Calculated properties

According to HSE06, Li5CuSe3 (Imm2) has an E_form of -1.20 eV/atom.